First-principles data

1. free-standing (101) slab of polar orthorhombic (Pca21) ZrO2 with 3 cation layers, polar axis c, bare, faces named by its polarization as cut: r2SCAN+rVV10 (remark: not checked against measurements; the film left that phase as it relaxed, and what it became depends on the search) effective coordination number in cation layer 1, counted from the positively polarized surface 4.8, effective coordination number in cation layer 2, counted from the positively polarized surface 5.8, effective coordination number in cation layer 3, counted from the positively polarized surface 4.8
2. a free-standing (110) film of 8 cation layers cut from polar orthorhombic (Pca21) HfO2, polar axis c, with 2 × (O replaced by 2 F) on each face per 36 Å² cell: r2SCAN+rVV10 (remark: not checked against measurements) effective CN in cation plane 1, numbered from the surface inward and averaged over both faces 5.6, effective CN in cation plane 2, numbered from the surface inward and averaged over both faces 6.6, effective CN in cation plane 3, numbered from the surface inward and averaged over both faces 6.6, effective CN in cation plane 4, numbered from the surface inward and averaged over both faces 6.7
3. a free-standing (-201) film of 8 cation layers cut from θ (C2/m) Al2O3, indexed on a 11.8 × 2.9 × 5.6 Å cell, bare: r2SCAN+rVV10 (remark: not checked against measurements) effective CN in cation plane 1, numbered from the surface inward and averaged over both faces 4.5, effective CN in cation plane 2, numbered from the surface inward and averaged over both faces 4.7, effective CN in cation plane 3, numbered from the surface inward and averaged over both faces 4.9, effective CN in cation plane 4, numbered from the surface inward and averaged over both faces 4.9
4. free-standing (100) slab of polar orthorhombic (Pca21) Hf0.5Zr0.5O2 with 6 cation layers, polar axis c, Hf and Zr in alternate planes, at +1.5% biaxial strain, bare: r2SCAN+rVV10 (remark: not checked against measurements; it may have no barrier to the lower form; only metastable) effective coordination number in cation layer 1, counted from the positively polarized surface 4.8, effective coordination number in cation layer 2, counted from the positively polarized surface 6.0, effective coordination number in cation layer 3, counted from the positively polarized surface 6.4, effective coordination number in cation layer 4, counted from the positively polarized surface 6.4, effective coordination number in cation layer 5, counted from the positively polarized surface 6.1, effective coordination number in cation layer 6, counted from the positively polarized surface 4.8
5. a free-standing (100) film of 8 cation layers cut from rock salt (Fm-3m) MgO, at -2% biaxial strain, bare: r2SCAN+rVV10 (remark: not checked against measurements) effective CN in cation plane 1, numbered from the surface inward and averaged over both faces 5.0, effective CN in cation plane 2, numbered from the surface inward and averaged over both faces 5.9, effective CN in cation plane 3, numbered from the surface inward and averaged over both faces 6.0, effective CN in cation plane 4, numbered from the surface inward and averaged over both faces 6.0